DFT results

| crystal | symmetry | experiment | theory | remark | result |
|---|---|---|---|---|---|
| Ca2SbO3(OH)3 | P63cm | - | HSE06 | - | theoretical least direct gap 5.09 eV; theoretical band gap with spin-orbit coupling 5.02 eV |
| silver indium disulfide | R-3m | AgInS2 (chalcopyrite, I-42d): band gap = 1.9 eV (298 K, low-temperature form) | HSE06 | - | theoretical least direct gap 0.86 eV |
| Cs2AuBi | Cmcm | - | HSE06 | - | theoretical least direct gap 1.51 eV |
| BaBC3N3 | R-3c | - | HSE06 | - | theoretical least direct gap 2.93 eV |
| TiP2S7 | Fdd2 | - | r2SCAN | - | theoretical least direct gap 1.82 eV |
| AsTeI | P21/m | - | HSE06 | - | theoretical least direct gap 1.34 eV |
| KLaTe2 | R-3m | - | r²SCAN+rVV10 | - | theoretical least direct gap 2.42 eV |
| PbBr2O4 | Fddd | - | HSE06 | - | theoretical least direct gap 2.75 eV |
| Cs3(CO3)F | R-3c | - | HSE06 | - | theoretical least direct gap 5.15 eV |
| Ba2HfSe2S2 | I4/mmm | - | r²SCAN+rVV10 | - | theoretical least direct gap 0.97 eV |
| Mg2PbP2 | Pnma | - | HSE06 | - | theoretical least direct gap 1.31 eV |
| BaPb2V2O8 | R-3m | - | HSE06 | - | theoretical least direct gap 4.58 eV |
| germanous chloride | R-3 | - | r²SCAN+rVV10 | - | theoretical least direct gap 3.20 eV |
| La2GeI2 | P-3m1 | - | HSE06 | - | theoretical least direct gap 0.77 eV |
| Li4MnOF4 | P4/nmm | - | r²SCAN+U | - | theoretical least direct gap 3.32 eV |
| Li3Au2I5 | C222 | - | HSE06 | - | theoretical least direct gap 3.33 eV; theoretical band gap with spin-orbit coupling 2.85 eV |
| high-pressure orthorhombic iron tetraphosphide | - | FeP4 (monoclinic, P21/c): band gap = 0.32 eV (300 K, thermal gap, twice the resistivity activation energy, resistivity vs temperature) | HSE06 | - | theoretical least direct gap 2.18 eV |
| LiYS2 | R-3m | - | HSE06 | - | theoretical least direct gap 4.01 eV |
| Li6CaBr8 | Fm-3m | - | HSE06 | - | theoretical least direct gap 5.99 eV |
| thortveitite-type cadmium diarsenate | C2/m | - | HSE06 | - | theoretical least direct gap 4.18 eV |
| HB4O5F3 | Pc | - | HSE06 | - | theoretical least direct gap 10.00 eV |
| Sm3SbO7 | Amm2 | - | r²SCANh | 4f levels left out | theoretical least direct gap 4.96 eV |
| selenious anhydride | P212121 | - | HSE06 | - | theoretical least direct gap 4.53 eV |
| LiCaAlN2 | P3m1 | - | HSE06 | - | theoretical least direct gap 3.40 eV |